{"compound": "amorphous InGaZnO4", "system": "O atom (bonded to 2 Ga and 1 Zn; 3.32 Å from the defect) at an O vacancy (charge +2; the missing O was bonded to 1 Ga and 2 Zn; nearest metals Zn at 2.3 Å, Zn at 3.0 Å, Ga at 3.4 Å, Zn at 3.5 Å and Ga at 3.6 Å)", "method": "r2SCAN", "remark": "not checked against measurements; a learned potential made the glass; includes a lasting rearrangement of the glass; without the cell's charged background, about 0.2 eV higher per unit of positive charge; with the core hole its sign may differ", "initial-state chemical shift of the O 1s binding energy from its mean in the defect-free film [eV]": 0.00, "initial-state chemical shift of the O 1s XPS binding energy from the same atom's defect-free value [eV]": -0.09}
{"compound": "neutral Mg atom interacting with a neutral Sr atom in vacuum", "system": "unrestricted formalism, lowest electronic state obtained", "method": "scalar-relativistic r2SCAN", "spin-squared expectation value ⟨S²⟩ at 1.1 Å": 2.10, "spin-squared expectation value ⟨S²⟩ at 1.2 Å": 2.02, "spin-squared expectation value ⟨S²⟩ at 1.3 Å": 2.03, "spin-squared expectation value ⟨S²⟩ at 1.4 Å": 2.03, "spin-squared expectation value ⟨S²⟩ at 1.5 Å": 2.03, "spin-squared expectation value ⟨S²⟩ at 1.6 Å": 2.04}
{"compound": "p(2×2)-O/Ir(111) (0.25 ML, fcc hollow)", "system": "Cl atom (bonded to Al, and to Ir of the surface) of intact adsorbed AlMe2Cl, adsorbed at a surface density of 0.98 × 10¹⁴ per cm²", "method": "r2SCAN ΔSCF on r2SCAN+rVV10 geometries", "remark": "not checked against measurements; at best metastable, as a reacted form is lower", "core-level Cl 2p3/2 binding-energy shift (relative to Cl bonded to Al in gaseous AlMe2Cl, after adding the adsorbate-free surface's work function) [eV]": -1.47, "initial-state part of the Cl 2p3/2 shift (relative to Cl bonded to Al in gaseous AlMe2Cl, after adding the adsorbate-free surface's work function) [eV]": 1.44, "final-state (screening) part of the Cl 2p3/2 shift (relative to Cl bonded to Al in gaseous AlMe2Cl, after adding the adsorbate-free surface's work function) [eV]": -2.91}
{"compound": "elemental silicon", "system": "boron substitutional next to an aluminum substitutional (B_Si–Al_Si), lowest-energy configuration for each charge state", "method": "HSE06", "relaxation volume of the defect with charge 0 [Å^3]": -10.5, "biaxial strain coefficient of the formation energy, (001) plane, tensile strain positive, charge state q = 0 [meV/%]": 81, "strain derivative of the defect formation energy for uniaxial stress along [110] (tensile strain positive), charge state 0, minimum over defect orientations [meV/%]": 0, "strain derivative of the defect formation energy for uniaxial stress along [110] (tensile strain positive), charge state 0, maximum over defect orientations [meV/%]": 76}
{"compound": "gallium mononitride", "system": "nitrogen-site germanium (Ge_N), q = 0, S = 1/2, approximately C1 symmetry", "method": "DD-PBE0 on HSE06 geometries", "combined contribution of all gallium atoms to the net spin magnetisation [electrons]": 0.25, "combined contribution of all germanium atoms to the net spin magnetisation [electrons]": 0.39, "combined contribution of all nitrogen atoms to the net spin magnetisation [electrons]": 0.36}
{"compound": "gaseous HfCl3(acac)", "system": "acac: acetylacetonato", "method": "PBE0-D3(BJ)", "electric dipole moment [D]": 7.97, "E_HOMO [eV]": -8.03, "theoretical H-L gap [eV]": 5.37, "E_ZPE [kJ mol⁻¹]": 305.8, "standard-state entropy at 298 K [J/(mol K)]": 516, "strongest infrared absorption peak, harmonic wavenumber [1/cm]": 1647}
{"compound": "amorphous In-Ga-Zn oxide (In:Ga:Zn = 1:3:2)", "system": "Ga atom (bonded to 4 O; 3.82 Å from the defect) at an O vacancy holding two H (charge +2; as one H on metal and a hydroxyl; the missing O was bonded to 1 In, 1 Ga and 2 Zn; nearest metals Ga at 1.7 Å, Zn at 2.1 Å, Zn at 2.3 Å, In at 2.8 Å and Ga at 3.5 Å)", "method": "r2SCAN", "remark": "not checked against measurements; a learned potential made the glass; without the cell's charged background, about 0.2 eV higher per unit of positive charge; with the core hole its sign may differ", "initial-state chemical shift of the Ga 1s binding energy from its mean in the defect-free film [eV]": 0.00, "initial-state chemical shift of the Ga 1s XPS binding energy from the same atom's defect-free value [eV]": 0.00}
{"compound": "the reaction MoCl5(g) + 9 SiH3Cl(g) → MoSi2(s) + 7 SiCl2(g) + 27/2 H2(g)", "method": "r2SCAN+rVV10//rev-vdW-DF2", "remark": "this method missed its lab check, putting depositions too far uphill", "reaction energy without zero-point or thermal corrections [eV]": 6.64, "reaction free energy ΔG(T = 200 °C, p_i = 1 bar for each gas) [eV]": -0.21, "reaction free energy ΔG(T = 300 °C, p_i = 1 bar for each gas) [eV]": -1.47, "reaction free energy ΔG(T = 400 °C, p_i = 1 bar for each gas) [eV]": -2.75}
{"compound": "β-trisilicon tetranitride", "space_group": "P63/m, no. 176", "system": "nitrogen vacancy next to silicon-site germanium (V_N–Ge_Si), charge -3, on the N site with 3 Si at 1.73 to 1.74 Å, atom: Si with 3 N at 1.76 to 1.81 Å and 1 Ge at 2.36 Å, 1.7 Å from the defect", "method": "PBEsol ΔSCF on r2SCAN geometries", "remark": "such values missed their lab check; the frozen core may make Si's shifts 10 to 20% too large", "Si 2p core-level shift relative to the perfect crystal [eV]": -2.89}
{"compound": "Rh adatom on free-standing 1L 1H-MoS2 with one top-face S atom exchanged for O", "method": "r2SCAN+rVV10", "remark": "not checked against measurements", "crossing barrier from the upper face to the lower face, with the landed adatom as initial state [eV]": 3.50, "ΔE‡ for upward passage through the sheet, relative to the landing site on the lower face [eV]": 3.81}
{"compound": "gas-phase ion-pair formation e⁻ + TiF4(py) → TiF3(py)⁺ + F⁻ + e⁻", "system": "py: pyridine", "method": "r2SCAN-D4//ωB97X-D3(BJ)", "remark": "not checked against measurements", "thermochemical threshold at 0 K [eV]": 8.67}
{"compound": "tetragonal germanium(IV) oxide", "system": "germanium-site antimony (Sb_Ge)", "method": "r2SCAN", "net atomic charge of Sb from Bader analysis, defect charge state +1 [e]": 3.19}